DFT results

Compound	Space group	System	Theory	Remark	Surface energy σ [J/m²]
Sr<sub>2</sub>CaZn<sub>9</sub> (100) surface	C2/m	t<sub>film</sub> = 13.5 Å	SevenNet-l3i5 (machine-learned potential)	-	0.4
Ba<sub>2</sub>CaAu (11-20) surface	R3m	t<sub>film</sub> = 8.9 Å	HSE06 hybrid DFT	doubtful: it includes the strain energy of another functional's geometry	0.4
YAlO3	Pnma	(001) surface, 10.3 Å film	MACE-MPA-0 (machine-learned potential)	-	1.4
Cs<sub>2</sub>TiF<sub>4</sub>Cl<sub>2</sub> (010) surface	C2/m	t<sub>film</sub> = 13.7 Å	r2SCAN meta-GGA	doubtful: it includes the strain energy of another functional's geometry	0.1
SrCuGa<sub>2</sub>Al (100) surface	I-4m2	t<sub>film</sub> = 4.2 Å	MACE-MPA-0 (machine-learned potential)	-	0.8
VPd<sub>11</sub> (010) surface	Cmmm	t<sub>film</sub> = 5.8 Å	MEAM (force field)	-	1.8
TaCu<sub>2</sub>Al (110) surface	P4/mmm	t<sub>film</sub> = 6.1 Å	optB88-vdW	doubtful: it includes the strain energy of another functional's geometry	2.0
Ag<sub>2</sub>SiAs<sub>2</sub> (110) surface	I-42d	t<sub>film</sub> = 14.4 Å	HSE06 hybrid DFT	-	0.5
Fr<sub>5</sub>HF<sub>4</sub> (001) surface	I4/m	t<sub>film</sub> = 6.1 Å	GGA-PBEsol	-	0.1
SrPtIn (001) surface	P2<sub>1</sub>3	t<sub>film</sub> = 14.0 Å	vdW-DF3-opt1	doubtful: it includes the strain energy of another functional's geometry	0.9
AgCu<sub>6</sub> (110) surface	Immm	t<sub>film</sub> = 8.4 Å	EAM (force field)	-	1.4
AgAl<sub>3</sub> (101) surface	P4/nmm	t<sub>film</sub> = 11.3 Å	EAM (force field)	-	1.1
TiAl<sub>3</sub>N<sub>4</sub> (100) surface	I4/mmm	t<sub>film</sub> = 8.2 Å	HSE06 hybrid DFT	doubtful: it includes the strain energy of another functional's geometry	1.4
Ba<sub>2</sub>ScO<sub>4</sub> (001) surface	I4/mmm	t<sub>film</sub> = 13.2 Å	AM05	doubtful: it includes the strain energy of another functional's geometry	0.5
Ta<sub>4</sub>AlGe (100) surface	I422	t<sub>film</sub> = 12.5 Å	SOGGA	doubtful: it includes the strain energy of another functional's geometry	3.0
Co4NiCu2	R3m	(11-20) surface, 4.9 Å film	EAM (force field)	-	2.1
V<sub>5</sub>Sb<sub>4</sub> (110) surface	I4/m	t<sub>film</sub> = 13.8 Å	HSE06 hybrid DFT	doubtful: it includes the strain energy of another functional's geometry	0.6
Sr2Ta2O7	C2/m	(110) surface, 5.6 Å film	HSE12s+SOC	doubtful: it includes the strain energy of another functional's geometry	0.7
Cd4HgSeTe4	Imm2	(100) surface, 9.1 Å film	r2SCAN meta-GGA	-	0.2
BaIrPdIn2	P4/nmm	(100) surface, 7.0 Å film	r2SCAN meta-GGA	-	0.9
WTi<sub>2</sub>VC<sub>4</sub> (010) surface	C2/m	t<sub>film</sub> = 6.0 Å	HSE06 hybrid DFT	doubtful: it includes the strain energy of another functional's geometry	3.4
Al<sub>2</sub>PSb (11-20) surface	R3m	t<sub>film</sub> = 10.3 Å	HSE06 hybrid DFT	-	0.6
samarium oxyfluoride (010) surface	Pnma	t<sub>film</sub> = 5.6 Å	GGA-PBEsol	-	1.0
Nb<sub>2</sub>CuZn<sub>3</sub> (10-10) surface	P6<sub>3</sub>/mmc	t<sub>film</sub> = 4.3 Å	GGA-PBEsol	-	2.0
BaAu<sub>2</sub>SnSb (100) surface	I-4m2	t<sub>film</sub> = 4.7 Å	r2SCAN+D3(BJ)-ATM	-	0.7
LaNiCu<sub>2</sub> (11-20) surface	R3m	t<sub>film</sub> = 8.2 Å	DFT-LDA	doubtful: it includes the strain energy of another functional's geometry	1.6
HfNb<sub>5</sub>C<sub>4</sub> (100) surface	C2/m	t<sub>film</sub> = 13.2 Å	r2SCAN meta-GGA	-	2.3
Ag<sub>4</sub>TeSe<sub>5</sub> (110) surface	I4/m	t<sub>film</sub> = 12.3 Å	rMS-RPBEl	doubtful: it includes the strain energy of another functional's geometry	0.2
Sr4CaS5	I4/mmm	(100) surface, 8.4 Å film	HSE06 hybrid DFT	-	0.8
HfMo2N3	P6322	(10-10) surface, 4.3 Å film	rMS-RPBEl	doubtful: it includes the strain energy of another functional's geometry	2.4
barium vanadium sulfide (110) surface	C222<sub>1</sub>	t<sub>film</sub> = 17.2 Å	r2SCAN meta-GGA	-	0.2
V3Mo	Cmcm	(001) surface, 6.4 Å film	GGA-PBEsol	-	2.9